Computed values

Rb2AgTaS4 (Fddd), (010)-oriented surface, film 6.8 angstroms in thickness
functional: hybrid DFT (HSE06)
calculated direct gap E_g,dir: 3.467 eV

CoPS (P2_1/c), (001)-oriented surface, film 13.3 angstroms in thickness
functional: hybrid DFT (HSE06)
calculated direct gap E_g,dir: 1.241 eV

Pb3SSe2 (C2/c)
functional: SCAN+rVV10
calculated direct gap E_g,dir: 0.587 eV

CsVCl6 (F-43m), (110)-oriented surface, film 14.2 angstroms in thickness
functional: DFT-LDA
calculated direct gap E_g,dir: 0.869 eV

RbCl2F (Cm), (010)-oriented surface, film 11.5 angstroms in thickness
functional: hybrid DFT (HSE06)
calculated direct gap E_g,dir: 4.375 eV

NaCuZrTe3 (Pnma), (001)-oriented surface, film 16.3 angstroms in thickness
functional: HISS
calculated direct gap E_g,dir: 1.092 eV

CsLiSeO4 (F-43m)
functional: DFT (PBEsol)
calculated direct gap E_g,dir: 4.136 eV

CsHO (Pnma), (100)-oriented surface, film 11.0 angstroms in thickness
functional: DFT-LDA
calculated direct gap E_g,dir: 2.785 eV

Bi2Si2O7 (C2/m), (110)-oriented surface, film 16.7 angstroms in thickness
functional: DFT (PBEsol)
calculated direct gap E_g,dir: 2.506 eV

GaAl2P2Sb (Cm), (010)-oriented surface, film 4.0 angstroms in thickness
functional: HSE12s+SOC
calculated direct gap E_g,dir: 2.552 eV

Ga2Al3As3Sb2 (Imm2), (100)-oriented surface, film 8.3 angstroms in thickness
functional: optB86b-vdW
calculated direct gap E_g,dir: 0.782 eV

Ga2AlSb3 (P63mc), (10-10) surface, 3.7 Å film
functional: hybrid DFT (HSE06)
calculated direct gap E_g,dir: 1.927 eV